Simulation summary

[DD-RSH-CAM] monoclinic InAl7N8 (indium aluminum nitride) (space group Cm, no. 8), Ru replacing Al, an ordered alloy, on the 4b site with 4 N neighbours at a mean 1.90 Å: nearest-neighbor Ru-N distance (charge state +3) = 1.84 Å, distance of the Ru atom from the lattice site, charge +3 = 0.06 Å, nearest-neighbor Ru-N distance (charge state +2) = 1.86 Å, distance of the Ru atom from the lattice site, charge +2 = 0.09 Å, nearest-neighbor Ru-N distance (charge state +1) = 1.94 Å, distance of the Ru atom from the lattice site, charge +1 = 0.10 Å
[HSE06] orthorhombic Si2ON2 (space group Cmc21, no. 36), interstitial Ru atom: nearest-neighbor Ru-N distance (charge state +2) = 2.15 Å, nearest-neighbor Ru-N distance (charge state +1) = 2.17 Å, nearest-neighbor Ru-O distance (charge state 0) = 2.11 Å, nearest-neighbor Ru-N distance (charge state -1) = 2.15 Å, nearest-neighbor Ru-N distance (charge state -2) = 2.13 Å, nearest-neighbor Ru-N distance (charge state -3) = 2.14 Å
[r2SCAN] monoclinic GaAl7N8 (gallium aluminum nitride) (space group Cm, no. 8), Ru replacing Ga, an ordered alloy: nearest-neighbor Ru-N distance (charge state 0) = 2.03 Å, distance of the Ru atom from the lattice site, charge 0 = 0.23 Å, nearest-neighbor Ru-N distance (charge state -2) = 2.13 Å, distance of the Ru atom from the lattice site, charge -2 = 0.28 Å
[HSE06] Al7BN8 (space group Cm), Ru on B's site, an ordered alloy: nearest-neighbor Ru-N distance (charge state +2) = 1.86 Å, distance of the Ru atom from the lattice site, charge +2 = 0.23 Å, nearest-neighbor Ru-N distance (charge state +1) = 1.94 Å, distance of the Ru atom from the lattice site, charge +1 = 0.27 Å, nearest-neighbor Ru-N distance (charge state 0) = 2.03 Å, distance of the Ru atom from the lattice site, charge 0 = 0.33 Å
[r2SCAN] wurtzite InN, interstitial Ru atom: nearest-neighbor Ru-N distance (charge state +4) = 1.90 Å, nearest-neighbor Ru-N distance (charge state +3) = 1.88 Å, nearest-neighbor Ru-N distance (charge state +2) = 2.30 Å